| Crystal | Space group | Case | Functional | Single-grain lattice thermal conductivity κl (a axis, 100 nm grain) [W/mK] | Intragrain lattice thermal conductivity along b for a grain size of 100 nm [W/mK] | c-axis κph within one 100 nm crystallite [W/mK] |
|---|---|---|---|---|---|---|
| KNdSiS4 | P21 | at 300 K | r2SCAN+rVV10 | 0.90 | 1.0 | 0.55 |